First-principles data

Within r2SCAN+rVV10, a shorted parallel-plate capacitor made of (0001)-oriented WZ AlN and (111)-oriented, titanium-terminated TiN electrodes (8 cation planes thick, rock-salt TiN strained to fit the film, abrupt single-domain model, with 2/3 N added for each outermost cation at its top interface, polarized away from the top interface, planes counted from the interface that the polarization points away from) (remark: not checked against measurements; an electrode reconstructed) is found to have a mean Bader charge per cation in cation plane 7 of 2.39 e and a mean Bader charge per cation in cation plane 8 of 1.48 e. A substitutional Ga impurity at the Ti site in rutile (titanium dioxide) (net spin 1 μB at charge 0 and 0 μB at charge -1) was studied in HSE06 (remark: depends on the cell's size; such energies were too low in their lab check), where its Eem for electron capture at q = 0 (vertical, if radiative) equals 1.68 eV. substitutional Si on the S site in freestanding 1T-ZrS₂ monolayer was studied in r2SCAN+rVV10+SOC (remark: depends on the cell's size; such values missed their lab check), where its transition level ε(+/0) measured from the VBM equals 1.32 eV, its transition level ε(+/0) measured down from the CBM equals 0.17 eV and its absolute (+1/0) transition level (vacuum level = 0) equals -5.44 eV. Within HSE06 on r2SCAN geometries, an O atom (bonded to 4 In; 3.35 Å from the defect) (the lower in coupling of 2 such) at an O vacancy with one H 3.7 Å away (charge -1; as H on metal; the missing O was bonded to 3 In; the metals nearest to the vacant site are In at 1.9 Å, In at 2.0 Å, In at 2.4 Å, In at 2.7 Å and Zn at 4.0 Å) in amorphous In-Zn oxide (In:Zn = 5:1) (remark: such values missed their lab check; a learned potential made the glass; the structure isn't a minimum in HSE06; it may ionize in a larger cell; metals trap two of the electrons, and in HSE06 such forms are almost never as stable as charge +1) is found to have a C_Q(¹⁷O) of 1.38 MHz. An O atom (bonded to 2 In and 1 Ga; 2.67 Å from the defect) at an O vacancy holding one H (charge +1; as H on metal; the missing O was bonded to 2 Ga and 1 Zn; nearest metals Ga at 1.7 Å, Ga at 1.7 Å, Zn at 2.6 Å, Ga at 3.5 Å and Zn at 3.5 Å) in amorphous mixed oxide of indium, gallium and zinc in the atomic proportions 2:3:1 was studied in HSE06 on r2SCAN geometries (remark: such values missed their lab check; a learned potential made the glass; includes a lasting rearrangement of the glass), where its C_Q(¹⁷O) equals 2.68 MHz. The Si–Al complex (Si_Y–Al_Y) in C-type yttria (charge -1, on the Y site with 6 O at 2.28 Å and the Y site with 6 O at 2.25 to 2.33 Å, atom: Si with 3 O at 1.73 to 1.81 Å, part of the defect) was studied in r²SCAN, where its Si Bader charge q (ground state) equals 1.74 e. vacant O site near the boundary between non-crystalline SiO₂ and non-crystalline InGaZnO₄ (model 2) (1.8 Å into the amorphous SiO2 from interface 1, total charge 0, reaction: among the atoms of Si-Si + H2S, a step that breaks In-O, In-O, In-O, Zn-O, O-H and Si-S and forms In-O, In-O, In-O, In-S, Zn-S, Zn-O and Si-H) was studied in RPBE (remark: one path at one site in one model; may include a change elsewhere in the stack; only one step of a longer route, starting from an intermediate; not checked against measurements), where its final-state energy relative to the isolated neutral site and gas-phase H₂S equals -1.29 eV. The band of the wag of CH2 bonded to C and Zn (mixed with the rock of CH3 bonded to C; one mode per cell) at the reacting site after the step O-H* + ZnEt2 → O-ZnEt* + C2H6 on amorphous InGaZnO₄ slab bearing 6.9 OH per square nanometer of surface (1.2 nm² cell) was studied in PBEsol (remark: not checked against measurements; one small patch, and a learned potential made the glass; the product may have lower forms), where its IR intensity per cell with the field normal to the surface equals 19 km/mol. Within HSE06, the Hf–F complex (Hf_Al–F_O) in α-aluminum oxide (charge -1, spin 1/2, about C1 symmetry, nucleus: O with 3 Al at 1.82 to 1.99 Å and 1 Hf at 2.12 Å, 2.12 Å from the atom with the most spin) is found to have a Np↑ − Np↓ in the atom's PAW sphere of 0.020 electrons. A substitutional Cu impurity at the Ga site in CuAu-type InGaAs₂ (net spin 1 μB at charge -1 and 0 μB at charge -2) was studied in r²SCAN (remark: one charge would lose its carrier to a band; this method missed its lab check), where its transition level ε(-/2-) measured from the VBM equals 0.38 eV and its transition level ε(-/2-) measured down from the CBM equals -0.08 eV. A substitutional Ba impurity at the Mo site in 3R-molybdenum disulphide in R3m was studied in HSE06, where its zero-phonon line for hole capture in charge state -2 equals 0.91 eV, its structural relaxation energy after a defect of charge -2 captures a hole equals 0.05 eV, its Eem (radiative h⁺ capture, initial charge -2) equals 0.86 eV and its 300 K emission peak width (FWHM) for capture of a VBM hole by the -2 charge state equals 0.12 eV. Within CCSD(T)//ωB97X-D3(BJ), the gas-phase insertion IrCl3 + SiCl2 → Ir(SiCl3)Cl2 (remark: the same calculation in ωB97M-V missed its lab check on transition metals' reaction enthalpies; a large T1 diagnostic; strong spin-orbit coupling is left out) is found to have an enthalpy of reaction at 298 K of -314.0 kJ/mol. Within HSE06-D3(BJ)//r2SCAN+rVV10, the etch step *OH + *OH → *O + H2O(g) (H2O forming from OH and a neighbouring OH; once the site has reacted with 2 HF) on β-Ga₂O₃(010) surface without terminating groups (1.37 nm² cell) (remark: the initial surface may have a lower form; the surface is metastable, as it has a lower form) is found to have a computed thin-slab energy gap before the reaction step, taking surface states into account of 2.96 eV, a vacuum-aligned HOMO level of the starting slab of -7.17 eV and a vacuum-referenced lowest unoccupied eigenvalue of the slab prior to the step of -4.20 eV. Within HSE06, a C dangling bond (backed by three Si) with added Br near the interface of SiO2 on the polar faces of 4H-SiC (0.9 Å into the 4H-SiC from interface 2, the C face, (000-1), of 4H-SiC against SiO2) (remark: one site in one model; its depth differs with its charge) is found to have a total spin moment in charge state +1 of 1 Bohr magnetons, a minimum bond length at the Br atom (Br–C bond), charge state +1 of 1.913 Å, an intrinsic atomic orbital charge, Br atom, q = +1 of 0.26 e and a maximum Hirshfeld spin moment on a single atom (O), charge state +1 of 0.17 Bohr magnetons. Within PBEsol on r2SCAN geometries, vacancy-mediated Al self-diffusion in tetragonal Al3 Ru2 in I4/mmm (self-diffusion, rich limits set by the pure elements or spontaneous vacancies, ignoring other compounds) (remark: the same calculation in r2SCAN missed its lab check; an upper bound; diffusion in real samples may be far faster) is found to have a Ru-rich activation energy for diffusion via equilibrium vacancies of 2.84 eV and an Al-rich activation energy for diffusion via equilibrium vacancies of 3.96 eV. An O atom (bonded to C; one of 2 alike) of intact adsorbed dicobalt hexacarbonyl tert-butylacetylene on clean C54 TiSi₂(001) surface (coverage 0.64 per nm²) was studied in r2SCAN ΔSCF on r2SCAN+rVV10 geometries (remark: not checked against measurements; the thin slab distorts; the surface is metastable, as it has a lower form; partly dissociated, with a bond stretched by over 18%; a charge-transfer final state, so the main line may lie higher), where its ΔEB(O 1s) + Φ(adsorbate-free surface), relative to gaseous Co2(CO)6(HC≡CtBu), O bonded to C equals -2.91 eV and its final-state (screening) part of the O 1s shift (relative to O bonded to C in gaseous CCTBA, after adding the adsorbate-free surface's work function) equals -2.03 eV. Within HSE06, the vacancy–Al complex (V_O–Al_La) in hexagonal lanthana in P3̄m1 (charge -1, spin 1/2, on the O site with 4 La at a mean 2.39 Å, about Cs symmetry, nucleus: La with 7 O at 2.36 to 2.77 Å, 4.01 Å from the atom with the most spin, mean of 2 alike) (remark: hardly checked against measurements for such a metal; the orbital term is left out, and may be large; the isotropic part lacks core polarization) is found to have a ¹³⁹La Fermi contact hyperfine coupling of 7.55 MHz and a ¹³⁹La dipolar hyperfine term A_dip (A∥ = A_iso + 2A_dip) of 0.25 MHz. Within HSE06, the H–N complex (Hᵢ–N_O) in alpha-quartz silica (net spin 1 μB at charge -1 and 0 μB at charge -2, in a metastable form at charge -2) (remark: one charge is never the lowest (negative U); the pair isn't bound at some charges; such energies were too low in their lab check) is found to have a vertical optical transition energy for electron ionization at q = -2 of 3.86 eV and a classical (Franck-Condon) emission energy for radiative hole capture at charge -2 of 3.96 eV. Within B3LYP-D4/C-PCM with no outer waters, [Pt(C₂H₃O₂)₂(H₂O)₂] in water (square planar, singlet, ligand bound by 2 carboxyl O; ligand, in any protonation state: acetate) is found to have a Pt–O(carboxyl) bond length of 2.021 Å and a Pt–O(water) bond distance of 2.060 Å. Ga on Hf's site near the interface of amorphous HfO2 on amorphous InGa3Zn2O8 (0.8 Å into the amorphous HfO2 from interface 2, at a site bonded to 6 O) was studied in HSE06 (remark: one site in one model), where its total spin moment in charge state 0 equals 1 Bohr magnetons, its minimum bond length at the Ga atom (Ga–O bond), charge state 0 equals 1.845 Å, its intrinsic atomic orbital charge, Ga atom, q = 0 equals 1.04 e and its maximum Hirshfeld spin moment on a single atom (O), charge state 0 equals 0.48 Bohr magnetons. Within r²SCAN, an O atom (bonded to 2 In and 2 Zn; 3.10 Å from the defect) at two interstitial H from a split H2 (charge 0; as one H on metal and a hydroxyl; the metals nearest to either H are Zn at 1.6 Å, Zn at 1.9 Å, Ga at 2.3 Å, Zn at 2.5 Å and In at 2.7 Å) in amorphous mixed oxide of indium, gallium and zinc in the atomic proportions 3:1:2 (remark: such values missed their lab check; a learned potential made the glass; includes a lasting rearrangement of the glass) is found to have a C_Q(¹⁷O) of -1.99 MHz and an electric field gradient asymmetry parameter of 0.75. Within r2SCAN+rVV10 on rev-vdW-DF2 geometries, an ordered monolayer of the alkene C13H24 (Si-H* + R-CH=CH2 → Si-CH2CH2R*, R = undec-10-enyl) on H-passivated Si(111) surface with one H per top-layer Si (3.91 molecules per nm², 2 per cell) (remark: this kind of calculation missed its lab check; such changes were mostly too negative) is found to have a Φ_coated − Φ_uncoated (step in E_vac at zero band bending) of -0.48 eV. The N–Al complex (N_O–Al_In) in c-indium(III) oxide (charge +2, spin 1/2, on the In site with 6 O at a mean 2.19 Å, about C1 symmetry, nucleus: N with 1 O at 1.37 Å, 1 Al at 1.91 Å and 1 In at 2.53 Å, part of the defect and with the most spin) was studied in HSE06, where its Np↑ − Np↓ in the atom's PAW sphere equals 0.465 electrons. The F–Ca complex (F_O–Ca_Hf) in monoclinic hafnia (charge 0, spin 1/2, on the O site with 3 Hf at a mean 2.08 Å, about C1 symmetry, nucleus: Hf with 7 O at 2.04 to 2.24 Å, 3.19 Å from the atom with the most spin) was studied in r2SCAN on HSE06 geometries (remark: this charge is never the stable one), where its Voronoi spin population of the atom equals -0.003 electrons. Within DD-r2SCAN + one-dimensional multiphonon theory with HSE06 coupling, a substitutional Mn impurity at the Ge site in rutile germania in P4₂/mnm (net spin 3 μB at charge 0 and 4 μB at charge -1) (remark: such values missed their lab check badly, and real capture can be far faster) is found to have a σn(T = 300 K) for direct multiphonon capture of an electron at a defect of charge 0 of 2.9e-17 cm². Within ωB97M-V/SMD//B3LYP-D4, the second transition state in the aqueous cleavage of the Si-C bond of Si(OH)3-CH3 (a cluster model of a low-k organosilicate) by HF (2 further explicit waters, etchant at 1 mol/L, associative path; at this point: Si-C breaks and H transfer) is found to have a Wiberg index of the scissile Si–C bond to the leaving group of 0.42, a charge of the central Si in Knizia's intrinsic atomic orbital scheme of 1.88 e and an IAO partial charge of the leaving carbon atom of -0.93 e. An O atom (bonded to 2 In and 1 Ga; 3.31 Å from the defect) at an O vacancy holding one H (charge -1; as H on metal; the missing O was bonded to 4 In; nearest metals In at 2.0 Å, In at 2.0 Å, In at 2.5 Å, In at 2.5 Å and Zn at 3.4 Å) in amorphous mixed oxide of indium, gallium and zinc in the atomic proportions 10:1:1 was studied in HSE06 on r2SCAN geometries (remark: such values missed their lab check; a learned potential made the glass; it may ionize in a larger cell; metals trap two of the electrons, and in HSE06 such forms are almost never as stable as charge +1), where its C_Q(¹⁷O) equals 3.65 MHz. An O atom (bonded to 2 In, 1 Ga and 1 Zn; 3.56 Å from the defect) at an O vacancy (charge 0; the missing O was bonded to 3 Ga; nearest metals Ga at 1.5 Å, Ga at 1.7 Å, Ga at 2.5 Å, Ga at 3.3 Å and Ga at 3.5 Å) in amorphous In-Ga-Zn oxide (In:Ga:Zn = 1:4:1) was studied in r²SCAN (remark: such values missed their lab check; a learned potential made the glass; the sign means little, as η is near 1), where its C_Q(¹⁷O) equals -2.36 MHz and its electric field gradient asymmetry parameter equals 0.91. Pt/Cu(111) (single adatom, 1.5% biaxial compression) was studied in r2SCAN+rVV10 (remark: not checked against measurements), where its activation energy for adatom hopping along the easiest direction equals 0.042 eV. Within PBE0-D3(BJ)//ωB97X-D3(BJ), the homogeneous gas-phase protolytic reaction between SiH₂(CH₃)₂ and H₂ producing SiH₃CH₃ and CH₄ (remark: the same calculation in ωB97M-V missed its lab check on activation energies) is found to have an enthalpy barrier at 298 K with respect to the free reactants on the singlet potential energy surface of 279.7 kJ/mol. the step AlH(CH₃)₂* + CuI* → AlH(CH₃)₂I* + Cu* on θ-CuAl₂(101) terminated by Al/Cu was studied in r2SCAN+rVV10//rev-vdW-DF2 (remark: the same calculation in rev-vdW-DF2 missed its lab check), where its Ea relative to separately adsorbed reactants equals 0.88 eV. the aqueous cleavage of the Hf-N bond of HfF3-NHHf(OH)3 (a cluster model of the oxidised surface of a nitride of Hf) by water (3 further explicit waters, in pure water, hydrolysis) was studied in LC-ωPBE-D3(BJ)/SMD//B3LYP-D4 (remark: this method missed its lab check; the change with temperature is unreliable; the metal has fewer neighbors than in many solids, so may react far more easily than its film; the metal may hold too few waters; ωB97M-V's barriers on metals are below measured ones; forms with a further bridge, which can be much lower, were left out), where its log₁₀(k_TST/s⁻¹) per bond (pure H₂O, 80 °C) equals 3.4 and its log₁₀(k_TST/s⁻¹) per bond (pure H₂O, 160 °C) equals 5.4.